| formula | space group | theory | remark | result |
|---|---|---|---|---|
| ordered Mg0.25Zn0.75Ni | P4/mmm | r²SCAN | - | magnesium electric field gradient (Vzz) -0.37 ×10²¹ V/m²; EFG asymmetry (Mg) 0.00; Mg quadrupolar coupling magnitude 1.76 MHz; highest zero-field quadrupole resonance frequency of the Mg nuclei 0.529 MHz; nickel electric field gradient (Vzz) 1.68 ×10²¹ V/m²; EFG asymmetry (Ni) 0.26 |
| L12 Pt3Ga | Pm-3m | r²SCAN | - | gallium electric field gradient (Vzz) 0.00 ×10²¹ V/m² |
| intermetallic Ag2Zn3Al7 | P2/m | r²SCAN | metallic, and in good metals electrons carry most of the heat | B/G ratio 2.99; longitudinal sound velocity 4.81 km/s; transverse wave speed cT 2.31 km/s; Debye sound velocity vD 2.60 km/s; θ_Debye 303 K; minimum lattice thermal conductivity 0.80 W/(m·K) |
| Na3Fe(NH3)(CN)5·7H2O | P-1 | r2SCAN + spin-orbit coupling | - | band gap Eg including spin-orbit coupling (r2SCAN) 3.88 eV |